compound & space group & method & θ$_{D}$ from the mean sound velocity [K] & lab value \\
\hline
hexagonal tungsten trioxide & P6/mmm & MACE-MPA-0 (machine-learned potential) & 526.8 & WO3 (phase not stated): Debye temperature = 380 K (1 to 55 K, calorimetric, heat capacity) \\
SnGe$_{9}$ & R3m & GFN1-xTB (tight binding) & 271.3 & - \\
ZnHfO$_{3}$ & R3c & DFT (PBEsol) & 452.3 & - \\
B2SbAs & P-4m2 & PBEsol+D3(BJ) & 559.7 & - \\
MgZnO$_{2}$ & P3m1 & rigid-ion Morse (force field) & 418.6 & - \\
In$_{4}$GaAl$_{3}$N$_{8}$ & Cm & PET-OMat-S (machine-learned potential) & 519.4 & - \\
In$_{4}$P$_{3}$Sb & Amm2 & SevenNet-l3i5 (machine-learned potential) & 246.1 & - \\
Al$_{2}$PAs & R3m & DFT (PBE) & 447.1 & - \\
Ge$_{3}$C & P6$_{3}$mc & GFN1-xTB (tight binding) & 313.6 & - \\
SnSi$_{4}$Ge$_{5}$ & Cm & SevenNet-l3i5 (machine-learned potential) & 323.3 & - \\
K$_{2}$Be$_{2}$AsSb & P$\bar{6}$m2 & DFT (PBEsol) & 324.9 & - \\
In4AlPAs4 & Cm & PET-OMAD-S (machine-learned potential) & 256.1 & - \\
TiSiO$_{4}$ (titanium orthosilicate) & F$\bar{4}$3m & DFT (PBE) & 455.7 & - \\
Sn$_{3}$Si$_{5}$ & Cmm2 & PET-OMat-S (machine-learned potential) & 335.4 & - \\
InGa$_{2}$Sb$_{3}$ & Imm2 & PET-OMAD-S (machine-learned potential) & 213.0 & - \\
TiWRu2 & P4/mmm & DFT (PBEsol) & 412.2 & - \\
half-Heusler MnPdSb & F$\bar{4}$3m & DFT (PBEsol) & 223.0 & - \\
CuCNTe & R3m & DFT (PBEsol) & 223.2 & - \\
ZrPN3 & Amm2 & DFT (r2SCAN) & 562.0 & - \\
NaMoSO & R3m & DFT (PBEsol) & 458.6 & - \\
chalcopyrite zinc germanium phosphide & - & revPBE+D3(BJ) & 432.8 & Debye temperature = 428 K (chalcopyrite, calorimetric, 0 K value, low-temperature specific heat) \\
PbLaAlO$_{4}$ & I4mm & DFT (PBEsol) & 394.7 & - \\
hcp Ni & P63/mmc & MEAM (force field) & 487.9 & Ni (Fm-3m): Debye temperature = 375 K (coarse-grained) \\
HfGeN$_{2}$ & P4/mmm & DFT (PBE) & 423.4 & - \\